InGaZnO4 (amorphous, quench rate = 270 K/ps), In atom (bonded to 5 O; 3.39 Å from the defect) at interstitial H (charge -1; as a hydroxyl; nearest metals Zn at 2.4 Å, Zn at 2.5 Å, Ga at 2.5 Å, Zn at 2.9 Å and Zn at 3.1 Å) / HSE06 on r2SCAN geometries (remark: such values missed their lab check, which had only other elements; a learned potential made the glass; metals trap two of the electrons, and in HSE06 such forms are almost never as stable as charge +1) / QCC C_Q for In-115: -154 MHz
non-crystalline SiO2 with 4.1 surface OH groups per square nanometer, tricarbonyl(trimethylenemethane)ruthenium adsorbed on a full inhibitor layer of butanoic acid (bound by nPrCOOH + OH* → C4H7O2* + H2O; 3.4 per nm²), less one molecule per cell,, simulation cell cross-section 1.45 nm² / transition-state theory on HSE06-D3(BJ)//r2SCAN+rVV10 (remark: not checked against measurements; one patch of a glass that a learned potential made; the slab has a lower form; with estimated vibrations) / Arrhenius parameter Ea of molecular desorption at 250 °C: 0.51 eV / common logarithm of k_des in s⁻¹ for the molecularly adsorbed species leaving intact at 150 °C: 11.5 / common logarithm of k_des in s⁻¹ for the molecularly adsorbed species leaving intact at 250 °C: 12.7
thermal ALD of ruthenium on Ru(10-15) with RuCp(CO)2Et as the precursor and O3 as the co-reactant, doses: 10 Pa for 2 s then 100 Pa for 10 s, with 5 s purges / a mean-field microkinetic model on RPBE//rev-vdW-DF2 (worse than guessing on published processes) (remark: this model missed its lab check; every site acts as a step edge in the model; the precursor already loosens a ligand as it lands; the model has no sink for the precursor's carbon, so any that stays limits growth; no sign that the precursor is stable; saturation is unsure, as dense layers rebuild the surface; near this end, etching may be this functional's error) / ALD window upper limit (scan range 50–400 °C): 250 °C
monoclinic hafnium(IV) oxide, Se_O, on O bonded to 4 Hf at 2.20 Å on average, magnetization 0 μB per cell at charge +6 and 1 μB per cell at charge +5, not the lowest-energy form at charge +6 / DD-r2SCAN (remark: it has rearranged away from the named sites; one charge is never the lowest (negative U); an unsure charge correction) / (+6/+5) CTL above the VBM: 0.92 eV / (+6/+5) CTL below the CBM: 5.66 eV
adsorbate-free W(100), one impact of a neutral 25 eV He atom, incidence ⊥ surface, two top-layer W atoms 1.87 and 1.94 Å off the incident axis, slab T = 0 K, depth from the top host atom (+ below, − above) / r2SCAN molecular dynamics (remark: one trajectory, not a mean) / kinetic energy carried by the projectile 0.4 fs into the trajectory: 24.91 eV / kinetic energy carried by the projectile 2.3 fs into the trajectory: 24.70 eV / kinetic energy carried by the projectile 4.1 fs into the trajectory: 24.18 eV / kinetic energy carried by the projectile 6.1 fs into the trajectory: 23.05 eV / kinetic energy carried by the projectile 8 fs into the trajectory: 21.08 eV / kinetic energy carried by the projectile 10.2 fs into the trajectory: 15.09 eV